When Rb2La2PuO6 (space group C2/m) is calculated with r²SCAN+U, the electron occupation of the 6d subshell per plutonium atom is 1.4, the occupied Pu 6d band center relative to the valence band maximum is -2.87 eV, the electron occupation of the 5f subshell per plutonium atom is 4.8, the occupied Pu 5f band center relative to the valence band maximum is -1.08 eV, the electron occupation of the 2p subshell per oxygen atom is 4.8 and the occupied O 2p band center relative to the valence band maximum is -2.20 eV. We ran r²SCAN+rVV10 on C10H6Cl4GaNSe2 (space group P-1) and found that its electron occupation of the 2p subshell per nitrogen atom is 3.5, its occupied N 2p band center relative to the valence band maximum is -4.17 eV, its electron occupation of the 1s subshell per hydrogen atom is 0.7, its occupied H 1s band center relative to the valence band maximum is -5.63 eV, its electron occupation of the 4s subshell per gallium atom is 0.9 and its occupied Ga 4s band center relative to the valence band maximum is -8.55 eV. When MoTe2Se2Br (space group P-1) is calculated with r²SCAN+rVV10, the electron occupation of the 4d subshell per molybdenum atom is 5.3, the occupied Mo 4d band center relative to the valence band maximum is -2.58 eV, the electron occupation of the 5s subshell per tellurium atom is 1.9, the occupied Te 5s band center relative to the valence band maximum is -10.97 eV, the electron occupation of the 5p subshell per tellurium atom is 3.7 and the occupied Te 5p band center relative to the valence band maximum is -3.08 eV. When ScCo2NiB (space group P4/mmm) is calculated with r²SCAN, the electron occupation of the 2p subshell per boron atom is 2.9 and the occupied B 2p band center relative to the Fermi level is -4.44 eV. We ran r²SCAN+U+rVV10 on CsMnSeBr6 (space group P1) and found that its electron occupation of the 5p subshell per cesium atom is 6.0, its occupied Cs 5p band center relative to the valence band maximum is -7.18 eV, its electron occupation of the 3d subshell per manganese atom is 5.2, its occupied Mn 3d band center relative to the valence band maximum is -3.24 eV, its electron occupation of the 4p subshell per selenium atom is 3.5 and its electron occupation of the 4p subshell per bromine atom is 5.4. We ran r²SCAN on TiCo2Pd (space group P4/mmm) and found that its electron occupation of the 3d subshell per titanium atom is 2.9, its occupied Ti 3d band center relative to the Fermi level is -2.58 eV, its electron occupation of the 3d subshell per cobalt atom is 7.8, its occupied Co 3d band center relative to the Fermi level is -2.30 eV, its electron occupation of the 4d subshell per palladium atom is 9.2 and its occupied Pd 4d band center relative to the Fermi level is -4.19 eV. When Rb3HBrCl (space group P21/m) is calculated with r²SCAN+rVV10, the electron occupation of the 4p subshell per rubidium atom is 6.0, the occupied Rb 4p band center relative to the valence band maximum is -10.51 eV, the electron occupation of the 1s subshell per hydrogen atom is 1.6, the occupied H 1s band center relative to the valence band maximum is -0.14 eV, the electron occupation of the 4p subshell per bromine atom is 5.8 and the occupied Br 4p band center relative to the valence band maximum is -2.33 eV. We ran r²SCAN+U on NiCoRhO4 (space group P4122) and found that its electron occupation of the 3d subshell per nickel atom is 8.2, its occupied Ni 3d band center relative to the Fermi level is -3.14 eV, its electron occupation of the 3d subshell per cobalt atom is 7.1, its occupied Co 3d band center relative to the Fermi level is -3.39 eV, its electron occupation of the 4d subshell per rhodium atom is 7.1 and its occupied Rh 4d band center relative to the Fermi level is -2.95 eV. When Ni3Pd5 (space group P4/mmm) is calculated with r²SCAN, the electron occupation of the 3d subshell per nickel atom is 8.7, the occupied Ni 3d band center relative to the Fermi level is -2.07 eV, the electron occupation of the 4d subshell per palladium atom is 9.3 and the occupied Pd 4d band center relative to the Fermi level is -3.01 eV. When magnesium telluride (space group R-3m) is calculated with r²SCAN+rVV10, the electron occupation of the 5s subshell per tellurium atom is 1.9, the occupied Te 5s band center relative to the valence band maximum is -10.31 eV, the electron occupation of the 5p subshell per tellurium atom is 5.2 and the occupied Te 5p band center relative to the valence band maximum is -1.82 eV. When La4GeS3 (space group I4/mmm) is calculated with r²SCAN+rVV10, the electron occupation of the 5d subshell per lanthanum atom is 2.0, the electron occupation of the 4f subshell per lanthanum atom is 0.2, the occupied La 4f band center relative to the Fermi level is -2.34 eV, the electron occupation of the 4s subshell per germanium atom is 1.3, the occupied Ge 4s band center relative to the Fermi level is -7.86 eV and the electron occupation of the 4p subshell per germanium atom is 2.9. We ran r²SCAN on LaCo2Al3 (space group Cmcm) and found that its electron occupation of the 3p subshell per aluminum atom is 2.3 and its occupied Al 3p band center relative to the Fermi level is -3.19 eV. When La2Au4Ge3Sb (space group P-4m2) is calculated with r²SCAN, the electron occupation of the 4s subshell per germanium atom is 1.6, the occupied Ge 4s band center relative to the Fermi level is -8.65 eV, the electron occupation of the 4p subshell per germanium atom is 3.0, the occupied Ge 4p band center relative to the Fermi level is -3.43 eV, the electron occupation of the 5s subshell per antimony atom is 1.7 and the occupied Sb 5s band center relative to the Fermi level is -9.70 eV. When TiCr2Si6 (space group C222) is calculated with r²SCAN, the electron occupation of the 3d subshell per titanium atom is 3.3, the occupied Ti 3d band center relative to the Fermi level is -2.14 eV, the electron occupation of the 3d subshell per chromium atom is 5.5, the occupied Cr 3d band center relative to the Fermi level is -2.15 eV, the electron occupation of the 3p subshell per silicon atom is 2.7 and the occupied Si 3p band center relative to the Fermi level is -4.85 eV. When BiHfIrO6 (space group P-31c) is calculated with r²SCAN, the electron occupation of the 6s subshell per bismuth atom is 1.8, the occupied Bi 6s band center relative to the Fermi level is -9.03 eV, the electron occupation of the 6p subshell per bismuth atom is 1.2, the occupied Bi 6p band center relative to the Fermi level is -5.05 eV, the electron occupation of the 5d subshell per hafnium atom is 1.7 and the occupied Hf 5d band center relative to the Fermi level is -4.76 eV. When BaMg2InGe (space group I4mm) is calculated with r²SCAN, the electron occupation of the 5p subshell per barium atom is 6.0, the occupied Ba 5p band center relative to the Fermi level is -13.87 eV, the electron occupation of the 5s subshell per indium atom is 1.5, the occupied In 5s band center relative to the Fermi level is -5.62 eV, the electron occupation of the 5p subshell per indium atom is 3.2 and the occupied In 5p band center relative to the Fermi level is -1.82 eV.